Calculated properties

r2SCAN+rVV10 predicts that polar orthorhombic (Pca21) Hf0.75Zr0.25O2 with Ti on 3.12% of the cation sites (no applied stress, one quasirandom Hf23Zr8TiO64 supercell, single-domain homogeneous reversal by way of the T phase (P4_2/nmc)) has a cell volume per cation at the saddle point of 33.29 Å³ and a theoretical energy band gap (at the transition state) of 3.75 eV. r2SCAN+rVV10 gives ZnS, layered hexagonal, buckling suppressed by constraint, Ca dopant on 25% of cation sites (fully relaxed, single Zn36Ca12S48 SQS) an average volume per cation of 42.37 Å³ and a c/a axial ratio of 1.380. r2SCAN+rVV10 gives wurtzite Zn0.67Mg0.33O with 8.33% of the anions replaced by S (no applied stress, one quasirandom Zn32Mg16O44S4 supercell, lowest-energy route found for polarity inversion of 48 f.u., path unconstrained) a cell volume per cation at the saddle point of 24.96 Å³, an axial ratio c/a at the transition state of 1.599 and a theoretical energy band gap (at the transition state) of 2.00 eV. r2SCAN+rVV10 predicts that Sc/W co-doped tetragonal HfO2 (P42/nmc) with 12.5% Sc and 6.25% W on the cation sites (fully relaxed, single Hf26Sc4W2O64 SQS) (remark: the tetragonal cell is distorted, and is tetragonal only on average; the atoms moved further after the cell was relaxed, which leaves some stress) has an average volume per cation of 33.04 Å³. r2SCAN+rVV10 gives polar orthorhombic (Pca21) HfO2 with Ba on 6.25% of the cation sites and Ta on 12.5% of the cation sites (zero stress, one Hf26Ta4Ba2O64 SQS supercell, coherent switching, oxygen moving across the cation planes, Pbcm pathway) a cell volume per cation at the saddle point of 33.48 Å³ and a theoretical energy band gap (at the transition state) of 3.64 eV.